With r²SCAN+rVV10, we obtain for the (01-12) surface of Al2Hf5N3 (R-3m, No. 166) a surface energy per unit area of 2.04 J/m2.
Calculations on LaMg11Hg (C2/m) with BEEF-vdW yield a heat of formation of -0.08 eV/atom.
With r2SCAN meta-GGA, we obtain for Al15Ge16SbO48 (P312) an elastic shear modulus of 65 GPa and a Young's modulus of 168 GPa.
Calculations on LaNiAl4 (Pmma, No. 51) with r2SCAN meta-GGA yield a calculated density of 4.63 g/cm3, an energy relative to competing phases of 79 meV per atom, an E_coh of 4.33 eV/atom and a density of states at the Fermi energy of 0.60 per eV per atom.
Calculations on the (103) surface of cerium oxytelluride (Ce2O2Te) (I4/mmm, No. 139) with r2SCAN meta-GGA yield a surface energy per unit area of 0.68 J/m2.
With r2SCAN meta-GGA, we obtain for Co3Ir2 (C2/m, No. 12) a heat of formation of 0.07 eV/atom.
With r2SCAN meta-GGA, we obtain for Lu2Ni21B6 (Fm-3m, No. 225) an elastic shear modulus of 88 GPa and a Young's modulus of 234 GPa.
With r²SCAN0, we obtain for FeHf14ZrO32 (P1, No. 1) a volume per atom of 11.4 Å³ per atom.
With r2SCAN meta-GGA, we obtain for Lu2Si2O7 (C2/m) a hydrogenic donor ionization energy ED of 129.6 meV, a hydrogenic donor radius of 6.7 Å and a static dielectric constant for point-charge screening of 8.5.
With DFT (PBEsol), we obtain for the (011) surface of Sr2Ag2Al (Fdd2, No. 43) a surface energy per unit area of 0.67 J/m2.
With r2SCAN meta-GGA, we obtain for CaPd2Cu (I4/mmm, No. 139) a calculated density of 7.89 g/cm3, an E_coh of 3.91 eV/atom and a density of states at the Fermi energy of 0.288 per eV per atom.
Calculations on CoPd7Si8 (P-1, No. 2) with r2SCAN meta-GGA yield a heat of formation of -0.49 eV/atom.
Calculations on copper chromium thiophosphate (CuCrP2S6) (P21/c, No. 14) with r²SCAN+rVV10 yield an energy barrier for interlayer sliding of 2.07 meV Å⁻² and an interlayer slip barrier (harder-to-shear interface if there are two) of 2.07 meV Å⁻².
With r2SCAN meta-GGA, we obtain for Zr2Ni2Si3 (Cmcm, No. 63) a total magnetic moment per atom of 0.00 μB/atom.
Calculations on ordered Ga1.75Al0.25O3 (P-1, No. 2) with DD-r²SCANH with spin-orbit coupling yield a calculated bandgap energy of 5.78 eV.
With r2SCAN meta-GGA, we obtain for Mn2ScO6 (P-31m) a total magnetic moment per atom of 0.56 μB/atom.